Calculated properties

wurtzite GaN, interstitial tungsten (Wᵢ), charge +1, spin 1/2, about Cs symmetry, nucleus: Ga with 4 N at 1.88 to 1.96 Å, 3.51 Å from the atom with the most spin by r²SCAN on HSE06 geometries (remark: the isotropic part lacks core polarization; in a test radical the isotropic part was over 25% off the all-electron value) -> isotropic ⁶⁹Ga hyperfine coupling a 65.1 MHz, axial ⁶⁹Ga hyperfine coupling b (A∥ = a + 2b) 3.02 MHz
monoclinic Ga₂O₃, lithium on the gallium site (Li_Ga), charge +1, spin 3/2, on the Ga site with 4 O at a mean 1.84 Å, about Cs symmetry, nucleus: Ga with 4 O at 1.83 to 1.86 Å, 5.33 Å from the atom with the most spin by HSE06 (remark: the ground state is unsure; the isotropic part lacks core polarization) -> isotropic ⁶⁹Ga hyperfine coupling a -12.7 MHz, axial ⁶⁹Ga hyperfine coupling b (A∥ = a + 2b) 0.31 MHz